| Compound | Symmetry | System | Theory | Remark | Result | experiment |
|---|---|---|---|---|---|---|
| Be₂GeO₄ | #148 | - | a learned potential, quasi-harmonic to first order, on a structure that the potential relaxed and DFT didn't | - | thermal expansion coefficient along the c axis at room temperature from a machine-learned potential 3.2 ×10⁻⁶ K⁻¹ | - |
| ordered Sb₂Te₀.₅S₂.₅ | #26 | - | r²SCAN+D4 | - | V/N 27.2 A^3/atom | - |
| silver copper oxide Ag₃CuO₂ | #166 | - | r²SCAN+U | - | net spin moment 0.00 μB/atom | - |
| tungsten osmium nitride W₂OsN | #194 | - | r2SCAN meta-GGA | - | mass density 18.94 g/cm^3; energy relative to competing phases 43 meV atom⁻¹; cohesive energy Ec 7.46 eV atom⁻¹; total density of states (TDOS) at EF 0.28 per eV per atom | - |
| AgSb₂As | #99 | - | r2SCAN meta-GGA | - | width of the photon-energy range with indefinite permittivity 0.00 eV; metric chroma (C*) 7; lightness L* 93; a* (redness/greenness) -3; CIE b* 7; lowest plasma energy ħω_p over all polarisations 5.39 eV | - |
| BaMg₂Bi₂ intermetallic | #62 | temperature: 300 | r²SCAN+rVV10 | - | max. principal κL (300 K, BTE, r2SCAN) 1.74 W/(m·K); r2SCAN-BTE orientationally averaged lattice thermal conductivity at room temperature in the isotopically pure limit 1.21 W/(m·K); 4ph scattering rate Γ_4ph normalised by the total rate for heat-carrying modes at room temperature (BTE with r2SCAN force constants) 18.0 %; Λ50 at room temperature (phonon BTE, r2SCAN) 13.8 nm; lattice thermal conductivity along the a axis at room temperature from the Boltzmann transport equation with r2SCAN 0.83 W/(m·K); lattice thermal conductivity along the b axis at room temperature (BTE, r2SCAN) 1.74 W/(m·K) | - |
| Hf₂TiTc intermetallic | #225 | - | DFT (PBEsol) | the magnetic order is undecided | net spin moment 0.00 μB/atom | - |
| BaSrSiO₃(CN₂) | #161 | - | PBE0 | - | net spin moment 0.00 μB/atom | - |
| silver telluride Ag₂Te₁₇ | #5 | temperature: 300 | r²SCAN+rVV10 | - | r2SCAN BTE lattice thermal conductivity along c at room temperature 0.69 W/(m·K) | - |
| Cu2VTe2 | R-3m | (01-15) surface | r²SCAN+rVV10 | - | surface energy per unit area 0.80 J/m2 | - |
| CsKTiMoN₄ (010) | #29 | - | r2SCAN meta-GGA | - | surface energy per unit area 1.09 J/m2 | - |
| zinc zirconium titanium nitride Zn₃ZrTi₂N₆ | #33 | - | r²SCANh | without LO-TO splitting | highest optical phonon frequency at Γ 810 cm-1 | - |
| ordered Mg₂.₇₅Hg₀.₂₅As₂ | #5 | - | r²SCAN+rVV10 | - | elastic modulus 74 GPa | - |
| CoPN₂ (112) | #43 | - | r2SCAN meta-GGA | - | E_vac − E_VBM 4.83 eV | - |
| barium magnesium bismuth antimonide Ba₆Mg₁₂Bi₁₁Sb | #157 | wavelength: 980, thickness: 1000, diameter: 20, bias: 1, gap: HSE06, bands: hse06 | AMSET (on HSE06's bands) | - | photodiode electron mobility μn 162.6 cm²/(V s); mobility μp of holes in the photodiode material 162.5 cm²/(V s) | - |
| zinc platinum oxide Zn₂PtO₄ | #74 | - | r2SCAN meta-GGA | - | incompressibility 171 GPa | - |
| yttrium germanide YGe₂ | #141 | (001) face | DFT (PBEsol) | - | surface energy per unit area 0.79 J/m2 | - |
| magnesium tantalum copper arsenide Mg₂TaCu₃As₄ | #111 | - | HSEsol | - | calculated minimum direct energy gap 1.90 eV; calculated Eg^SOC 1.25 eV; mass density 5.93 g/cm^3; energy relative to competing phases 123 meV atom⁻¹ | - |
| CsSrAsSe₄ (001) | #4 | - | r²SCAN+rVV10 | - | E_vac − E_VBM 4.13 eV | - |
| lithium aluminum telluride LiAlTe₂ | #122 | (102) face | r²SCAN+rVV10 | - | surface energy per unit area 0.51 J/m2 | - |
| wurtzite GaSb | - | temperature: 300 | Boltzmann equation in r²SCAN | - | mean κ_lat at room temperature obtained by solving the phonon Boltzmann equation with r2SCAN force constants 29.53 W/(m·K); 300 K lattice thermal conductivity (LTC) in the lowest-κ direction from r2SCAN Boltzmann transport calculations 26.99 W/(m·K); κL,max/κL,min at room temperature (r2SCAN, BTE) 1.14; average relative linewidth ⟨Γ/ω⟩ at room temperature from the r2SCAN phonon Boltzmann equation 0.51 %; relative coherence contribution to the lattice thermal conductivity at room temperature (BTE, r2SCAN) 0.10 % | GaSb (zincblende, F-43m): thermal conductivity 0.35 W/(cm K) (300 K) |
| LuAgMgTe3 | P63mc | - | r2SCAN meta-GGA | - | V/N 31.9 A^3/atom | - |
| ScNb₅Sn₂ intermetallic | #115 | - | DFT (PBEsol) | - | mass density 8.30 g/cm^3; energy relative to competing phases 101 meV atom⁻¹; total density of states (TDOS) at EF 1.36 per eV per atom | - |
| sodium manganese telluride NaMn₂Te₃ | #12 | - | r²SCAN+DMFT at 600 K with no U on the anions and a fixed double counting, paramagnetic, at long wavelengths | - | DMFT refractive index n in the long-wavelength limit 3.10 | - |